Computed values

- single vanadium atom on the (110) face of copper: r2SCAN+rVV10 (remark: the adatom is metastable, as it's lower once it enters or rearranges the surface) shortest adatom–Cu bond length at the global-minimum site 2.51 Å, z_ad − z_top(clean) at the lowest-energy site 1.31 Å, Bader charge at the most stable site 0.77 e, adatom spin moment magnitude (Hirshfeld) at the preferred adsorption site 3.04 Bohr magnetons